orthorhombic dicalcium cuprate (space group Immm, #71), (100) biaxial strain, ε∥ = +2%, ε⊥ = 0 | CHGNet 0.3.0 (machine-learned potential) | E_strain 8.561 meV atom⁻¹ | average in-plane stress (tensile positive) 5.163 GPa
orthorhombic Mn2FeCoNi8 (space group Fmmm, #69) | AM05 (remark: not the ground state) | net magnetization 1.22 μ_B/atom
PtNi2Si2 (space group P4/mbm) | r²SCAN+rVV10 | electronic DOS in a window of about ±0.2 eV centered on the Fermi energy 0.150 states/eV per atom
CsBaIrH6 (space group F-43m) | AK13 | computed band gap Eg 4.27 eV
tetragonal RbLiSe (space group P4/nmm, #129) | HSE06@PBE | computed lowest direct band-gap energy E_dir 3.446 eV
monoclinic BaSrBi2O2Se3 (space group Cm, #8) | HSE | cell volume per atom 25.9 Å3/atom
BaLaNi2As2 (space group P-3m1) | GGA-PBEsol | lowest zone-centre optic mode frequency (negative when imaginary) 72.81 cm^-1
tetragonal TiAg2 (space group P4/nmm, #129) | HISS | bulk modulus 101 GPa
cubic CsVP2 (space group Fd-3m, #227) | PET-OMAD-S (machine-learned potential) | cell volume per atom 32.0 Å3/atom
NbNi2Al3 (space group P4/mmm) | GGA-PBEsol | bulk modulus 166 GPa
tetragonal zinc aluminum telluride (space group I-4, #82) | GGA-PBEsol | cell volume per atom 30.0 Å3/atom
hexagonal calcium telluride (space group P6_3/mmc, #194), uniaxial ε_[1-100] = +1.5%, ε⊥ = 0 | GGA-PBEsol | computed lowest direct band-gap energy E_dir 1.800 eV